Compound & Case & Functional & Result \\
\hline
polar orthorhombic (Pca21) Hf0.5Zr0.5O2 with Y on 6.25% of the cation sites and compensating vacancies on 1.56% of the O sites & stress-free, one quasi-random Hf15Zr15Y2O63 cell & r²SCAN+rVV10 & effective coordination number of Y 6.4; mean bond length of Y 2.257 Å; effective coordination number of Hf 6.7; mean bond length of Hf 2.131 Å; effective coordination number of Zr 6.6; mean bond length of Zr 2.142 Å \\
tetragonal (P42/nmc) ZrO2 with Y on 6.25% of the cation sites and compensating vacancies on 1.56% of the O sites & clamped to the polar phase's (001) plane at -1% biaxial strain, in its own lowest orientation, one quasi-random Zr30Y2O63 cell & r²SCAN+rVV10 & effective coordination number of Y 7.6; mean bond length of Y 2.309 Å; effective coordination number of Zr 6.7; mean bond length of Zr 2.151 Å; effective coordination number of O 3.4; mean bond length of O 2.159 Å \\